crystal	space group	case	method	remark	result
a-InGaZnO (In:Ga:Zn = 2:2:1)	-	O atom (bonded to 1 In, 2 Ga and 1 Zn; 3.84 Å from the defect) at interstitial H (charge -1; as H on metal; nearest metals In at 1.9 Å, In at 2.0 Å, Ga at 2.8 Å, Ga at 3.0 Å and In at 3.3 Å)	r2SCAN meta-GGA	such values missed their lab check; a learned potential made the glass; usually not the lowest form at this charge	¹⁷O quadrupolar coupling constant C_Q 3.17 MHz; η$_{Q}$ 0.43
4H-silicon carbide	-	Ta interstitial migration, path: the lowest for long-range travel within one plane, charge 0	HSE06 hybrid DFT	a rival form or path lies close; the supercell may bias an open shell's anisotropy; not checked against measurements	lowest eigenvalue of the saddle-point elastic dipole tensor relative to the orientation-averaged ground state (positive for lattice expansion) 0.5 eV; middle eigenvalue of ΔP = P$_{saddle}$ − ⟨P$_{ground}$ state⟩, with ⟨ ⟩ the average over orientations (positive for lattice expansion) 4.6 eV; highest principal value of the activation elastic dipole tensor (saddle point minus orientation-averaged ground state, positive for expansion) 10.8 eV
theta-Al2O3	C2/m	vacancy of Al next to a vacancy of O, charge +2, spin 3/2, on the Al site with 4 O at a mean 1.77 Å and the O site with 3 Al at a mean 1.83 Å, about Cs symmetry, nucleus: Al with 6 O at 1.85 to 2.02 Å, 1.91 Å from the atom with the most spin, mean of 2 alike	PBEsol on HSE06 geometries	the ground state is unsure	aluminum-27 nuclear quadrupole coupling eQV_zz/h 3.28 MHz; spin density integrated over the atom's Voronoi cell -0.005 electrons
bare Ru(0001)	-	trichloro(cyclopentadienyl)hafnium adsorbed on a full inhibitor layer of (dimethylamino)trimethylsilane (bound by SiMe3(NMe2) → SiC5H14N* + ½ H2; 1.9 per nm²), less one molecule per cell,, 1.57 nm² cell	r2SCAN+rVV10	not checked against measurements	E$_{ads}$ of the molecule (negative = bound) -2.84 eV
second transition state for Si–O bond cleavage by aqueous F⁻ in the SiO$_{2}$ cluster model Si(OH)$_{3}$-OSi(OH)$_{3}$	-	2 further explicit waters, etchant at 1 mol/L, associative path; at this point: Si-O breaks	ωB97M-V/SMD//B3LYP-D4	-	bond order (Wiberg) of the Si–O linkage to the departing fragment 0.18; IAO partial charge of the central Si 1.95 e; charge of the departing O atom in the intrinsic atomic orbital basis -1.08 e
neutral loss of SH on electron ionization of gaseous V(SH)$_{3}$ (products: V(SH)$_{2}$⁺ + SH + 2 e⁻)	-	-	B2GP-PLYP-D3(BJ)//ωB97X-D3(BJ)	not checked against measurements; spin-contaminated	thermodynamic threshold energy at 0 K 10.94 eV
SiMe3(OMe) adsorbed on amorphous SiO2 with 4.1 OH per nm²	-	coverage 0.69 per nm², intact	HSE06-D3//r2SCAN+rVV10	the same calculation in r2SCAN+rVV10 missed its lab check; one small patch, and a learned potential made the glass; the surface is metastable, as it has a lower form	adsorption energy (negative if bound) -1.13 eV
2H-molybdenum disulfide	P6$_{3}$/mmc	Pb on the Mo site, with the pure elements as reservoirs	rev-vdW-DF2 with HSE06 band edges	not checked against measurements	formation energy (E$_{F}$ = E$_{g}$/2) 6.25 eV; most stable charge state with the Fermi level at midgap -1 e